First-principles data

Task: estimate the GLLB-SC result for ordered Ba1.5Sr0.5NBr in Pm (remark: doubtful).
Answer: directionally averaged hole effective mass (harmonic mean) 1.862 m0

Q: What does LDA give for cubic BAs (under an applied pressure of 6 GPa)?
A: The directionally averaged hole effective mass (harmonic mean) is 0.240 m0.

Task: estimate the WC result for PtLi2Cl6 in Fm-3m.
Answer: directionally averaged hole effective mass (harmonic mean) 2.067 m0

Task: estimate the GGA-PBE result for defect chalcopyrite Al2CdS4 (remark: doubtful).
Answer: directionally averaged hole effective mass (harmonic mean) 2.092 m0

Task: estimate the WC result for Li2NaAs in Fm-3m.
Answer: directionally averaged hole effective mass (harmonic mean) 0.275 m0

Q: What does SCAN give for rock salt NaBr (ε_biax = -1.5% in the (110) plane)?
A: The directionally averaged hole effective mass (harmonic mean) is 1.054 m0, the strain energy is 1.814 meV atom⁻¹ and the mean in-plane stress σ_∥ (positive = tensile) is -0.720 GPa.

Q: What does GGA-PBEsol give for CaS in Fm-3m (lattice fixed to that of SrS)?
A: The directionally averaged hole effective mass (harmonic mean) is 0.528 m0.

Task: estimate the SCC-DFTB (tight binding) result for hexagonal diamond Si in P63/mmc (at 2 GPa).
Answer: directionally averaged hole effective mass (harmonic mean) 0.226 m0
Experimentally, Si (phase not stated) at ambient pressure has a hole mass of 0.16 m_e (lowest hole mass).

Task: estimate the GGA-PBE result for AlBN2 in P-4m2 (remark: doubtful).
Answer: directionally averaged hole effective mass (harmonic mean) 0.907 m0

Task: estimate the GGA-PBEsol result for LiInO2 in I41/amd (+1% biaxial strain in the (001) plane).
Answer: directionally averaged hole effective mass (harmonic mean) 1.196 m0, strain energy 1.384 meV atom⁻¹ and mean in-plane stress σ_∥ (positive = tensile) 2.151 GPa

Q: What does GGA-PBEsol give for normal spinel TiMg2O4 (remark: doubtful)?
A: The directionally averaged hole effective mass (harmonic mean) is 1.729 m0.

Q: What does GGA-PBEsol give for antifluorite Li2Se in Fm-3m (under an applied pressure of 6 GPa)?
A: The directionally averaged hole effective mass (harmonic mean) is 0.522 m0.

Task: estimate the r2SCAN+rVV10 result for TaTl3O4 in I-43m.
Answer: directionally averaged hole effective mass (harmonic mean) 1.441 m0

Q: What does r²SCAN give for BaCO3 in R3m (+4.5% [0001] uniaxial strain, lateral dimensions fixed) (remark: doubtful)?
A: The directionally averaged hole effective mass (harmonic mean) is 2.599 m0.

Q: What does r²SCAN give for AlGa2NAs2 in I-4m2?
A: The directionally averaged hole effective mass (harmonic mean) is 0.151 m0.

Task: estimate the vdW-DF-C09 result for ordered MgTe0.25Se0.75 in Cm (remark: doubtful).
Answer: directionally averaged hole effective mass (harmonic mean) 0.579 m0

Task: estimate the WC result for YScAlN3 in P3m1 (remark: doubtful: the gap is so narrow that the bands may be inverted).
Answer: directionally averaged hole effective mass (harmonic mean) 0.427 m0

Q: What does optB88-vdW give for ordered Ga0.5Al0.5P in P-4m2 (+3.6% equibiaxial strain in (110), other strain components zero)?
A: The directionally averaged hole effective mass (harmonic mean) is 0.221 m0, the strain energy is 28.22 meV atom⁻¹ and the mean in-plane stress σ_∥ (positive = tensile) is 5.402 GPa.

Q: What does SCAN give for zinc-blende AlP in F-43m?
A: The directionally averaged hole effective mass (harmonic mean) is 0.364 m0.

Task: estimate the r²SCAN result for NbLiO2 in P63/mmc (under an applied pressure of 4 GPa).
Answer: directionally averaged hole effective mass (harmonic mean) 0.617 m0

Task: estimate the GGA-PBEsol result for CaF2 in Fm-3m.
Answer: directionally averaged hole effective mass (harmonic mean) 1.901 m0

Task: estimate the GGA-PBE result for PtHfSi in F-43m.
Answer: directionally averaged hole effective mass (harmonic mean) 0.431 m0

Task: estimate the GGA-PBEsol result for AlIn2N3 in P-3m1 ([0001] axis strained uniaxially by -1.2%).
Answer: directionally averaged hole effective mass (harmonic mean) 0.690 m0, G_H 120.3 GPa, VRH Young's modulus 302.5 GPa, C11 369.2 GPa and C12 137.7 GPa

Task: estimate the GGA-PBEsol result for vacancy-ordered double perovskite SnCs2Cl6 (ε_biax = +0.5% in the (001) plane) (remark: doubtful).
Answer: directionally averaged hole effective mass (harmonic mean) 1.689 m0

Q: What does r²SCAN give for vacancy-ordered double perovskite TiRb2Cl6 in Fm-3m (remark: doubtful)?
A: The directionally averaged hole effective mass (harmonic mean) is 1.585 m0.

Task: estimate the MS2 result for NaNGeO in R3m.
Answer: directionally averaged hole effective mass (harmonic mean) 1.378 m0

Task: estimate the PBE+D3(BJ) result for AlAs ([001] axis strained uniaxially by -1%).
Answer: directionally averaged hole effective mass (harmonic mean) 0.240 m0, strain energy 0.522 meV atom⁻¹ and σ_uniaxial (tensile > 0) -0.724 GPa

Task: estimate the r²SCAN result for AlGa2As2Sb in I-4m2.
Answer: directionally averaged hole effective mass (harmonic mean) 0.130 m0

Q: What does r²SCAN give for GaIn2N3 in P-3m1 (lattice fixed to that of Sc2GaN3) (remark: doubtful)?
A: The directionally averaged hole effective mass (harmonic mean) is 0.589 m0.

Q: What does GGA-PBEsol give for 2H delafossite InAgO2 (remark: doubtful: the gap is so narrow that the bands may be inverted)?
A: The directionally averaged hole effective mass (harmonic mean) is 1.171 m0.

Q: What does GGA-PBE give for ordered Rb0.75K0.25I in Pm-3m?
A: The directionally averaged hole effective mass (harmonic mean) is 1.201 m0, the G_H is 5.01 GPa, the VRH Young's modulus is 12.80 GPa, the maximum phonon frequency at Γ (simulation cell) is 76.79 cm⁻¹, the mixing energy relative to KI and RbI in the Fm-3m structure is 4.617 meV atom⁻¹ and the isotropic Poisson ratio (VRH) is 0.276.

Task: estimate the GGA-PBEsol result for zinc blende CuCl in F-43m.
Answer: directionally averaged hole effective mass (harmonic mean) 0.684 m0, G_H 10.42 GPa, VRH Young's modulus 29.65 GPa, C11 71.79 GPa and C12 59.79 GPa
Measurements on CuCl (F-43m) find a hole mass of 1.8 m_e (from exciton reduced and total masses, exciton spectroscopy), a shear modulus of 8.78 GPa (zincblende, Hill average from single-crystal stiffnesses, ultrasonic pulse), a Young's modulus of 24.8 GPa, a C11 of 47 GPa (sphalerite, 300 K) and a C12 of 36.3 GPa (sphalerite).